DFT results

With PBEsol, we obtain for Ti2W2VN5 (I4mm) (on the lattice of Ti2Nb2VN5) a mean distance to the nearest neighbour of 2.089 Å and a mean distance from the W site to its 6 nearest neighbours of 2.147 Å.

Calculations on ZnGeSi2N4 (I-4) (-3% uniaxial strain along [001], other dimensions held) with PBEsol yield a mean distance to the nearest neighbour of 1.841 Å, a shortest distance from Ge to its first shell of neighbours of 2.236 Å and a longest distance from Ge to its first shell of neighbours of 2.236 Å.

Calculations on Mg2Al5 (I4/mmm) (+2.4% uniaxial strain along [110], other dimensions held) with PBEsol yield a mean distance to the nearest neighbour of 2.890 Å, a shortest distance from Mg to its first shell of neighbours of 2.962 Å and a longest distance from Mg to its first shell of neighbours of 3.043 Å.

Calculations on KTiOSe (Pmm2) (on the lattice of RbTiOSe) with PBE yield a mean distance to the nearest neighbour of 2.314 Å and a mean distance from the K site to its 2 nearest neighbours of 2.825 Å.

With PBEsol, we obtain for LiIrAl2 (Fm-3m) (on the lattice of LiIrGa2) a mean distance to the nearest neighbour of 2.612 Å and a mean distance from the Al site to its 8 nearest neighbours of 2.612 Å.

With PBEsol, we obtain for Ag3Cu3Sn2 (Pm) (+4.5% shear strain between [010] and [100]) a mean distance to the nearest neighbour of 2.721 Å, a shortest distance from Ag to its first shell of neighbours of 2.693 Å and a longest distance from Ag to its first shell of neighbours of 3.128 Å.

Calculations on NbW2MoSe8 (Pmm2) (+2% uniaxial strain along [001], other dimensions held) with rev-vdW-DF2 yield a mean distance to the nearest neighbour of 2.557 Å, a shortest distance from Se to its first shell of neighbours of 2.551 Å and a longest distance from Se to its first shell of neighbours of 2.613 Å.

With PBEsol, we obtain for Rb3TaNb2O9 (Cm) (on the lattice of K3TaNb2O9) a mean distance to the nearest neighbour of 2.095 Å and a mean distance from the Rb site to its 12 nearest neighbours of 2.827 Å.

Calculations on AgPbN (P63mc) (on the lattice of AgSnN) with PBE yield a mean distance to the nearest neighbour of 2.369 Å and a mean distance from the Pb site to its 3 nearest neighbours of 2.280 Å.

Calculations on Zr2CrB2 (P4/mbm) (+3% biaxial strain in the (001) plane, other dimensions held) with PBE (remark: not the ground state) yield a mean distance to the nearest neighbour of 2.282 Å, a shortest distance from Zr to its first shell of neighbours of 2.556 Å and a longest distance from Zr to its first shell of neighbours of 2.892 Å.

With PBEsol, we obtain for 4H-SiC (+1% uniaxial strain along [0001], other dimensions held) a mean distance to the nearest neighbour of 1.888 Å, a shortest distance from Si to its first shell of neighbours of 1.887 Å and a longest distance from Si to its first shell of neighbours of 1.908 Å.

With PBEsol, we obtain for SrAg4AsBi (R3m) (on the lattice of SrAg4SbBi) a mean distance to the nearest neighbour of 2.853 Å and a mean distance from the As site to its 10 nearest neighbours of 3.023 Å.

Calculations on TaNbS8 (P422) (+3.6% shear strain between [100] and [001]) with r2SCAN yield a mean distance to the nearest neighbour of 2.241 Å, a shortest distance from Nb to its first shell of neighbours of 2.545 Å and a longest distance from Nb to its first shell of neighbours of 2.594 Å.

With LDA, we obtain for Ba4MoWCr2O12 (I4/mmm) (on the lattice of Sr4MoWCr2O12) a mean distance to the nearest neighbour of 2.061 Å and a mean distance from the Ba site to its 12 nearest neighbours of 2.732 Å.

Calculations on gamma-TiCu (P4/nmm) (+1.5% uniaxial strain along [110], other dimensions held) with r2SCAN yield a mean distance to the nearest neighbour of 2.583 Å, a shortest distance from Ti to its first shell of neighbours of 2.625 Å and a longest distance from Ti to its first shell of neighbours of 3.151 Å.

Calculations on Ge2V2Te5 (P-3m1) (+4.5% shear strain between [1-100] and [11-20]) with rVV10 yield a mean distance to the nearest neighbour of 2.844 Å, a shortest distance from V to its first shell of neighbours of 2.734 Å and a longest distance from V to its first shell of neighbours of 2.985 Å.